Simulation summary

compound & symmetry & functional & result \\
\hline
rhombohedral Cd$_3$MnCl$_8$ & R-3m & r2SCAN+U+rVV10 & NN Mn–Cl separation 2.56 Å; NN Cd–Cl separation 2.62 Å \\
Cd3TeS2 & Fdd2 & r2SCAN+rVV10 & NN Cd–S separation 2.53 Å; NN Cd–Te separation 2.79 Å \\
trigonal Ge$_2$Sb$_2$Se$_5$ & P-3m1 & r2SCAN+rVV10 & NN Sb–Se separation 2.78 Å; NN Ge–Se separation 2.79 Å \\
hexagonal ordered MoSe$_{0.5}$S$_{1.5}$ & P-6m2 & r2SCAN+rVV10 & NN Mo–S separation 2.41 Å; NN Mo–Se separation 2.51 Å \\
NiTi3S6 & P-31c & DFT (r2SCAN) & NN Ni–S separation 2.40 Å; NN Ti–S separation 2.41 Å \\
orthorhombic YAsS & Pnma & DFT (r2SCAN) & shortest As–As distance 2.54 Å; NN Y–S separation 2.79 Å \\
rhombohedral MgNi$_4$O$_8$ & R-3m & r2SCAN+U & NN Ni–O separation 1.87 Å; NN Mg–O separation 2.08 Å \\
foordite (tin niobate) & - & DFT (r2SCAN) & NN Nb–O separation 1.84 Å; NN Sn–O separation 2.16 Å \\
Bi4SnTe7 & P-3m1 & r2SCAN+rVV10 & NN Bi–Te separation 3.06 Å; NN Sn–Te separation 3.15 Å \\
monoclinic NiCoMnTe$_3$ & P2$_1$/m & r2SCAN+rVV10 & NN Ni–Te separation 2.50 Å; NN Co–Te separation 2.53 Å; NN Ni–Mn separation 2.68 Å \\
tetragonal EuCo$_2$As$_2$ & I4/mmm & DFT (r2SCAN) & NN Co–As separation 2.32 Å; NN Eu–As separation 3.19 Å \\
BiGaTe & Cm & r2SCAN+rVV10 & NN Ga–Te separation 2.65 Å; NN Bi–Ga separation 2.74 Å \\
Y6WO12 & R-3 & DFT (r2SCAN) & NN W–O separation 1.94 Å; NN Y–O separation 2.18 Å \\
Gd2Mo3O12 & Pba2 & DFT (r2SCAN) & NN Mo–O separation 1.75 Å; NN Gd–O separation 2.26 Å \\
spinel cobalt chromite & - & r2SCAN+U & NN Co–O separation 1.98 Å; NN Cr–O separation 1.99 Å \\
monoclinic RuTe$_2$ (ruthenium ditelluride) & C2/m & r2SCAN+rVV10 & NN Ru–Te separation 2.55 Å \\